Simulation summary

perovskite KNbO3, (110) film at 0% biaxial strain, space group R3m, pseudocubic axes a ≤ b by r²SCAN+rVV10 (remark: this method missed its lab check; the cell is polar, so this may be a frozen ferroelectric's response; one mode may be slightly unstable; r2SCAN+rVV10 missed a lab check of how strain shifts anatase's soft mode) → soft-mode frequency along a 212 cm-1, soft-mode frequency along b 212 cm-1, soft-mode frequency along c 212 cm-1, soft-mode share of the ionic permittivity along a 0.71, soft-mode share of the ionic permittivity along b 0.71, soft-mode share of the ionic permittivity along c 0.74